First-principles data

Crystal  Space group  Method  Computed band gap [eV]  experimental value
AuCeRbSe3  Cmcm  HSE  1.38  -
LuPb2SbO6  Fm-3m  HSE  3.71  -
Bi3MnSr4O  P4/nmm  r²SCAN  0.00  -
Nb3RbS6  P-62m  r2SCAN+rVV10  0.00  -
Hg3Se2Br2  I2_13  HSE  2.64  Hg3Se2Br2 (C2/m): band gap = 2.22 eV (direct)
TiTl4Se4  P2_1/c  HSE  2.63  -
Mn3CsBr6  I4/mmm  r2SCAN+U+rVV10  1.57  -
FeLiSiO4  Pc  r2SCAN+U  3.33  -